Simulation summary

r2SCAN run on BaO (baria) in Amm2, orthorhombic finished: volume = 28.6 Å3/atom
r²SCAN+U+rVV10 run on Ni2O5PdSn in Pmm2, orthorhombic finished: ρ_calc = 6.72 g/cm^3, decomposition energy ΔEd (compound minus competing phases) = 308 meV atom⁻¹, density of states at the Fermi energy = 0.24 per eV per atom